Simulation summary

Compound; Symmetry; Case; Functional; Remark; Result
trigonal C5Si; P3m1; As substituting for C (site 5 of 5), +0.75% (0001) biaxial strain ({111} of the parent cubic lattice), 1 out of 45 replaced; SevenNet-0 (machine-learned potential); -; substitution energy 1.68 eV
MgZn2O3; C2; -; PBEsol; -; shortest distance between two atoms 1.965 Å
trigonal GeSSe; P3m1; -; r2SCAN; doubtful: it includes the strain energy of another functional's geometry; formation energy -0.18 eV/atom
CsLuS2; R-3m; (11-20) surface, 4.0 Å film; PBEsol; -; electron affinity 2.20 eV